Calculated properties

TiMoCu6 (space group P4/mmm) by BLYP (remark: doubtful: it includes the strain energy of another functional's geometry) -> ΔH$_f$ 0.19 eV/atom
CoIrGe$_2$ (space group Pmn2$_1$, No. 31) by GGA-PBEsol -> ΔH$_f$ -0.29 eV/atom
barium indium oxide (space group P4/mmm, No. 123) by r²SCAN -> ΔH$_f$ -2.31 eV/atom
SnAuAgIn (space group P42/mmc) by SevenNet-0 (machine-learned potential) (remark: doubtful: it relaxed to a cell whose proportions differ from the given one's by over 8%) -> ΔH$_f$ -0.02 eV/atom
SrTaO$_3$ (space group Imma, No. 74) by GAM -> ΔH$_f$ -2.38 eV/atom
Hf$_2$PtSe$_6$ (space group R-3, No. 148) by MS-B86bl (remark: doubtful: it includes the strain energy of another functional's geometry) -> ΔH$_f$ -0.93 eV/atom
Al$_3$Sn (space group Pm-3m, No. 221) by r²SCAN -> ΔH$_f$ 0.23 eV/atom
Ti$_3$CN$_2$ (space group Immm, No. 71) by PET-OMat-S (machine-learned potential) -> ΔH$_f$ -1.51 eV/atom
HfPtPd$_2$ (space group P4/mmm, No. 123) by GGA-PBEsol -> ΔH$_f$ -0.97 eV/atom
LaPd$_2$Al (space group Pmmn, No. 59) by GGA-PBEsol -> ΔH$_f$ -0.84 eV/atom
Zr2VRh (space group P4/mmm) by HSE -> ΔH$_f$ -0.42 eV/atom
Cd$_2$Sc$_3$InO$_8$ (space group R-3m, No. 166) by GGA-PBEsol -> ΔH$_f$ -2.54 eV/atom